Simulation summary

Cs2ZrBr3Cl3 in P1 by DFT-PBEsol → formation energy -1.94 eV/atom
LaOsH6 in R-3m, on the lattice of ThOsH6 by SCAN+rVV10 → theoretical band gap 0.00 eV